Formula & Theory & Remark & Result \\
\hline
MgCl$_2$(0001) (P$\bar{3}$m1) on Zn$_2$SnO$_4$(101) (Imma) [spinel (111)] & r2SCAN+rVV10 & - & work of separation 0.418 J/m²; shortest distance across 2.28 Å; interface dipole -0.742 eV \\
ZnO(0001)A (P6$_3$mc) on Li$_2$O(111) (Fm$\bar{3}$m) & r2SCAN+rVV10 & - & work of separation 1.94 J/m²; shortest distance across 1.87 Å; interface dipole 1.92 eV \\
Ti(0001)/MgF$_2$(101) (rutile structure) & r2SCAN+rVV10 & this method failed a lab check: a work of adhesion's change between two substrates & work of separation 1.15 J/m²; work of adhesion (at most twice the metal's surface energy) 1.15 J/m²; contact angle 121 degrees \\
Cu$_3$VSe$_4$(110) (P$\bar{4}$3m) on LaFeO$_3$(100) (Pnma) & r2SCAN+rVV10 & - & work of separation 0.890 J/m²; shortest distance across 1.91 Å; interface dipole -0.206 eV \\
SrO(100) (Fm$\bar{3}$m) on RbDyO$_2$(10$\bar{1}$4) (R$\bar{3}$m) & r2SCAN+rVV10 & - & work of separation 1.42 J/m²; shortest distance across 2.38 Å; interface dipole -0.00206 eV \\
Fm-3m ThP(100) on Fm-3m CoSi2(110) & r2SCAN+rVV10 & - & work of separation 2.12 J/m²; shortest distance across 2.47 Å; contact potential -2.15 eV \\
Cu(111) (Fm$\bar{3}$m) on BaZrO$_3$(100) (Pm$\bar{3}$m) & r2SCAN+rVV10 & this method failed a lab check: work of separation & work of separation 1.05 J/m² \\
AuSn(10$\bar{1}$0) (P6$_3$/mmc) on BaSnO$_3$(110) (Pm$\bar{3}$m), coincidence cell 2 & r2SCAN+rVV10 & this method failed a lab check: work of separation & work of separation 1.13 J/m² \\
Fm-3m NaCl(110) on C2/c Bi2Se3O10(110) & r2SCAN+rVV10 & - & work of separation 0.356 J/m²; shortest distance across 2.22 Å; interface dipole -0.126 eV \\
GdAlO$_3$(110) (Pnma) on LaAlO$_3$(0001) (R$\bar{3}$c), coincidence cell 3 & r2SCAN+rVV10 & - & work of separation 4.13 J/m²; shortest distance across 1.88 Å; interface dipole 0.326 eV \\
SrF$_2$(110) (Fm$\bar{3}$m) on KMgF$_3$(100) (Pm$\bar{3}$m) & r2SCAN+rVV10 & - & work of separation 1.09 J/m²; shortest distance across 2.01 Å; interface dipole -1.08 eV \\
CaF$_2$(110) (Fm$\bar{3}$m) on DyCl$_3$(010) (Cmcm), coincidence cell 2 & r2SCAN+rVV10 & - & work of separation 0.227 J/m²; shortest distance across 2.91 Å; interface dipole 0.121 eV \\
Fm-3m Na2Se(111) on P42/ncm AuBr(001) & r2SCAN+rVV10 & - & work of separation 0.250 J/m²; shortest distance across 3.07 Å; interface dipole -0.506 eV \\
LiBr(110) (Fm$\bar{3}$m) on CuGaS$_2$(110) (I$\bar{4}$2d) & r2SCAN+rVV10 & - & work of separation 0.654 J/m²; shortest distance across 2.51 Å; interface dipole -0.935 eV \\
WO$_3$(001) (P4/nmm) on MoO$_3$(100) (Pnma) & r2SCAN+rVV10 & - & work of separation 0.331 J/m²; shortest distance across 2.75 Å; interface dipole -0.148 eV \\
TiN(100) (Fm$\bar{3}$m) on CaO(100) (Fm$\bar{3}$m) & r2SCAN+rVV10 & this method failed a lab check: work of separation & work of separation 0.632 J/m² \\